Computed values

rev-vdW-DF2 run on subsurface N_i beneath Si/Ti-terminated TiSi(210), axes b < c < a, the most weakly bound atom of an adsorbed layer of 5.1 N atoms/nm² (5 per cell), with the others left on the surface, most stable site 2.15 to 4.3 Å deep finished: vertical position of N above the clean surface's outermost atoms = -4.06 angstrom, distance between N and the closest Ti atom = 1.97 angstrom, distance between N and the closest Si atom = 2.03 angstrom, distance between N and its nearest N neighbour in the adsorbed layer = 4.84 angstrom, QTAIM charge of N = -1.74 e
rev-vdW-DF2 run on N in a subsurface interstitial site below the mixed Si–Ti terminated (131) face of C54-phase TiSi2, axes a < b < c, the most weakly bound atom of an adsorbed layer of 9.5 N atoms/nm² (7 per cell), with the others left on the surface, most stable site 2.15 to 4.3 Å deep (remark: the layer reconstructs the surface, and other reconstructions may be lower) finished: vertical position of N above the clean surface's outermost atoms = -2.72 angstrom, distance between N and the closest Si atom = 1.74 angstrom, distance between N and the closest Ti atom = 1.98 angstrom, distance between N and its nearest N neighbour in the adsorbed layer = 2.95 angstrom, QTAIM charge of N = -2.08 e